## ordered Sn₀.₂₅Ge₀.₇₅S₀.₅Te₀.₁₂₅Se₀.₃₇₅ (space group No. 8)
DFT-LDA results
remark: doubtful: it includes the strain energy of another functional's geometry
mixing energy relative to SnGe₃S₂Se₂ and SnGe₃S₂Te₂ in the R3m structure: 5.821 meV per atom